First-principles data

At the DFT (r2SCAN) level, SrAg6O4 (space group Pnna, orthorhombic) shows a mean Bader basin volume (Ag) of 19.0 Å³, a mean Bader basin volume (Sr) of 16.4 Å³ and a mean Bader basin volume (O) of 12.6 Å³.